Simulation summary

We ran LAK on r2SCAN geometries on an In atom (bonded to 6 O; to 5 O without the defect; 2.60 Å from the defect) at interstitial H (charge +1; as a hydroxyl; nearest metals Zn at 2.5 Å, Ga at 2.5 Å, In at 2.6 Å, Zn at 2.6 Å and In at 2.9 Å) in InGaZnO<sub>4</sub> in the amorphous state (remark: such values missed their lab check, which had only other elements; a learned potential made the glass; includes a lasting rearrangement of the glass) and found that its C_Q (e²qQ/h) of ¹¹⁵In is 361 MHz.